First-principles data

compound & system & functional & remark & ¹⁷O C_Q [MHz] \\
\hline
low-density a-InGaZnO₄ model with ρ = 5.53 g·cm⁻³ & O atom (bonded to 3 Ga at 1.84 to 2.06 Å), melt-quench model no. 5, without defects & HSE06 on r²SCAN geometries & such values missed their lab check; a learned potential made the glass & 5.00 \\